{"formula": "orthorhombic Sc2InTe4 (scandium indium telluride)", "sg": "Cmcm", "xc": "r2SCAN+rVV10", "states at Fermi level with spin-orbit coupling [per eV per atom]": 0.20}
{"formula": "tetragonal ordered CaAg2In0.5Al1.5", "sg": "P-4m2", "xc": "DFT-r2SCAN", "nearest neighbours (Ag–Al) [Å]": 2.53, "nearest neighbours (Ag–In) [Å]": 2.75, "nearest neighbours (Ca–Ag) [Å]": 3.34}